formula	case	method	remark	overall reaction energy per removed atom [eV]
SnF4(001)	reaction Sn* + 4 F* + 4 NH3(g) → Sn vacancy + Sn(NH2)4(g) + 4 HF(g) at a top Sn atom (originally bonded to 6 F), 1.65 nm² cell	ωB97M-V//r²SCAN+rVV10	r2SCAN+rVV10 missed its lab check on which materials etch	6.33